DFT results

BaZn$_2$MgSi$_2$O$_8$ (space group P$\bar{3}$, no. 147) was studied in r²SCAN (remark: doubtful), where its directionally averaged hole effective mass (harmonic mean) equals 4.039 m0.
ordered ZnS$_{0.25}$Se$_{0.25}$Te$_{0.5}$ (space group R3m, no. 160) was studied in r²SCAN, where its directionally averaged hole effective mass (harmonic mean) equals 0.280 m0.
Sr$_2$CuAg$_3$Te$_4$ (space group C222, no. 21) was studied in r²SCAN, where its directionally averaged hole effective mass (harmonic mean) equals 0.473 m0, its frequency of the highest optical mode at Γ in the computed cell equals 135.2 cm^-1 and its mixing energy relative to SrAg$_2$Te$_2$ and SrCu$_2$Te$_2$ in the I4/mmm structure equals 18.79 meV atom⁻¹.
RbKAgNbO$_4$ (space group I$\bar{4}$, no. 82) was studied in r²SCAN (remark: doubtful), where its directionally averaged hole effective mass (harmonic mean) equals 2.514 m0.
ordered Ba$_{1.5}$Sr$_{0.5}$GeSe$_4$ (space group Pm, no. 6) was studied in GGA-PBEsol, where its directionally averaged hole effective mass (harmonic mean) equals 0.370 m0 and its frequency of the highest optical mode at Γ in the computed cell equals 289.0 cm^-1.
Al$_2$CS (space group P$\bar{4}$m2, no. 115) was studied in GGA-PBEsol, where its directionally averaged hole effective mass (harmonic mean) equals 0.450 m0, its arithmetic mean of the Voigt and Reuss shear moduli equals 66.66 GPa, its Hill-averaged Young's modulus equals 168.3 GPa, its elastic stiffness constant C$_{11}$ equals 245.8 GPa and its elastic stiffness constant C$_{12}$ equals 26.20 GPa.
BaSr$_4$N$_2$O$_2$ (space group C2/m, no. 12) was studied in r²SCAN (remark: doubtful), where its directionally averaged hole effective mass (harmonic mean) equals 1.958 m0.
Within optPBE-vdW, ordered Al$_{0.5}$In$_{0.5}$Se$_2$ (space group C2/m, no. 12) (remark: doubtful: the gap is so narrow that the bands may be inverted) is found to have a directionally averaged hole effective mass (harmonic mean) of 0.618 m0.
Within GGA-PBEsol, ordered In$_{0.5}$Al$_{0.5}$As$_{0.25}$Sb$_{0.75}$ (space group P$\bar{4}$m2, no. 115) is found to have a directionally averaged hole effective mass (harmonic mean) of 0.070 m0, an arithmetic mean of the Voigt and Reuss shear moduli of 26.05 GPa, a Hill-averaged Young's modulus of 66.78 GPa, an elastic stiffness constant C$_{11}$ of 91.10 GPa and an elastic stiffness constant C$_{12}$ of 23.03 GPa.
Sr$_2$TaNbO$_7$ (space group Cm, no. 8) was studied in GGA-PBEsol (remark: doubtful), where its directionally averaged hole effective mass (harmonic mean) equals 1.713 m0.
Within PBEsol+D3(BJ), ordered Al$_{1.5}$Ga$_{0.5}$SSe$_2$ (space group Cm, no. 8) is found to have a directionally averaged hole effective mass (harmonic mean) of 0.483 m0.
Within DFT-LDA, Ca$_2$SnTe$_3$ (space group Immm, no. 71) is found to have a directionally averaged hole effective mass (harmonic mean) of 0.265 m0.
In$_2$AlAs$_3$ (space group C222$_1$, no. 20) was studied in r²SCAN, where its directionally averaged hole effective mass (harmonic mean) equals 0.162 m0.
Within r2SCAN+D3(BJ)-ATM, AuSbS$_2$ (space group Pnma, no. 62) is found to have a directionally averaged hole effective mass (harmonic mean) of 0.659 m0.
In2AlP2As (space group P3m1) was studied in GGA-PBEsol, where its directionally averaged hole effective mass (harmonic mean) equals 0.165 m0, its arithmetic mean of the Voigt and Reuss shear moduli equals 34.23 GPa, its Hill-averaged Young's modulus equals 88.02 GPa, its elastic stiffness constant C$_{11}$ equals 121.3 GPa and its elastic stiffness constant C$_{12}$ equals 45.86 GPa.
K$_2$TeO$_3$ (space group P321, no. 150) was studied in r²SCAN, where its directionally averaged hole effective mass (harmonic mean) equals 3.030 m0.
Sr2HfSe4 (space group Pbam) was studied in GGA-PBEsol, where its directionally averaged hole effective mass (harmonic mean) equals 0.423 m0, its arithmetic mean of the Voigt and Reuss shear moduli equals 25.62 GPa, its Hill-averaged Young's modulus equals 65.21 GPa, its Poisson's ratio (Voigt–Reuss–Hill average) equals 0.273 and its longitudinal wave velocity of the polycrystalline aggregate equals 3.753 km s⁻¹.
Within GGA-PBEsol, InLaTe$_2$ (space group R3m, no. 160) is found to have a directionally averaged hole effective mass (harmonic mean) of 0.231 m0, an arithmetic mean of the Voigt and Reuss shear moduli of 12.96 GPa, a Hill-averaged Young's modulus of 34.03 GPa, an elastic stiffness constant C$_{11}$ of 43.01 GPa and an elastic stiffness constant C$_{12}$ of 19.90 GPa.
Within GGA-PBEsol, Rb2AgBiCl6 (space group Fm-3m) is found to have a directionally averaged hole effective mass (harmonic mean) of 0.381 m0, an arithmetic mean of the Voigt and Reuss shear moduli of 9.07 GPa, a Hill-averaged Young's modulus of 24.75 GPa, an elastic stiffness constant C$_{11}$ of 50.66 GPa and an elastic stiffness constant C$_{12}$ of 20.10 GPa.
CsRbIn2O2 (space group Cm) was studied in r2SCAN+D3(BJ), where its directionally averaged hole effective mass (harmonic mean) equals 1.089 m0.
ScVO$_4$ (space group P2/c, no. 13) was studied in r²SCAN, where its directionally averaged hole effective mass (harmonic mean) equals 1.439 m0 and its relative total energy (I41/amd phase taken as zero) equals 50.49 meV atom⁻¹.
Within rVV10, SrBi$_2$S$_4$ (space group R$\bar{3}$m, no. 166) is found to have a directionally averaged hole effective mass (harmonic mean) of 0.561 m0, an arithmetic mean of the Voigt and Reuss shear moduli of 23.41 GPa, a Hill-averaged Young's modulus of 58.92 GPa, an elastic stiffness constant C$_{11}$ of 89.02 GPa and an elastic stiffness constant C$_{12}$ of 26.85 GPa.
KScS$_2$ (space group P$\bar{3}$m1, no. 164) was studied in rMS-RPBEl, where its directionally averaged hole effective mass (harmonic mean) equals 0.557 m0.
Within GGA-PBEsol, ordered CdS$_{0.6}$Te$_{0.4}$ (space group Imm2, no. 44) (remark: doubtful: the gap is so narrow that the bands may be inverted) is found to have a directionally averaged hole effective mass (harmonic mean) of 0.418 m0.